r2SCAN meta-GGA predicts that Al1 Na3 Nb2 O6 in R-3m has a modulus of elasticity in shear of 109 GPa and a modulus of elasticity of 266 GPa. r2SCAN meta-GGA predicts that L11 PtAg in R-3m has a modulus of elasticity in shear of 59 GPa and a modulus of elasticity of 159 GPa. r2SCAN meta-GGA gives Ca1 F3 In1 in R3m a modulus of elasticity in shear of 18 GPa and a modulus of elasticity of 46 GPa. r2SCAN meta-GGA gives Be4 Co1 Cu3 in Im-3m a modulus of elasticity in shear of 95 GPa and a modulus of elasticity of 238 GPa. r2SCAN meta-GGA predicts that Cs1 Hf3 Sb5 in P6/mmm has a modulus of elasticity in shear of 12 GPa and a modulus of elasticity of 31 GPa. r2SCAN+rVV10 predicts that Bi2 Cd1 in P21/c has a modulus of elasticity in shear of 11 GPa and a modulus of elasticity of 30 GPa. r2SCAN+rVV10 gives Mo1 Na3 Nb3 Te8 in P63/mmc a modulus of elasticity in shear of 29 GPa and a modulus of elasticity of 73 GPa. r2SCAN meta-GGA predicts that Sb1 Se3 Y1 in Pnma has a modulus of elasticity in shear of 19 GPa and a modulus of elasticity of 47 GPa. r2SCAN meta-GGA predicts that Sc6 Se8 Y1 in P63mc has a modulus of elasticity in shear of 47 GPa and a modulus of elasticity of 116 GPa. r2SCAN meta-GGA gives Al1 N1 O1 Zn1 in P3m1 a modulus of elasticity in shear of 86 GPa and a modulus of elasticity of 222 GPa. r2SCAN+U gives Cu1 O1 Tl1 in I41/a a modulus of elasticity in shear of 6 GPa and a modulus of elasticity of 17 GPa. r2SCAN meta-GGA gives LaC2 in Immm a modulus of elasticity in shear of 43 GPa and a modulus of elasticity of 112 GPa. r2SCAN meta-GGA predicts that Mg8Cd2SeS9 in P3m1 has a modulus of elasticity in shear of 19 GPa and a modulus of elasticity of 52 GPa. r2SCAN meta-GGA gives HfSnO4 in P-421m a modulus of elasticity in shear of 102 GPa and a modulus of elasticity of 264 GPa. r2SCAN+U gives Mo2 O6 W1 in P42/mnm a modulus of elasticity in shear of 78 GPa and a modulus of elasticity of 210 GPa. r2SCAN meta-GGA gives LiCu2VSe4 in P-42m a modulus of elasticity in shear of 10.9 GPa and a modulus of elasticity of 29.2 GPa.